Computed values

Task: estimate the DFT (PBE) result for Sn2Si2Ge3C (space group Fmm2).
Answer: mean C–neighbor distance (4 nearest neighbors) 2.104 Å

Q: What does DFT (PBEsol) give for B4C (space group Cm, No. 8)?
A: The mean C–neighbor distance (4 nearest neighbors) is 1.614 Å.

Q: What does DFT-LDA give for Si3C (space group Fmm2, No. 42)?
A: The mean C–neighbor distance (4 nearest neighbors) is 1.912 Å.

Task: estimate the DFT (PBEsol) result for Si3Ge2C3 (space group Fmm2, No. 42).
Answer: mean C–neighbor distance (4 nearest neighbors) 1.986 Å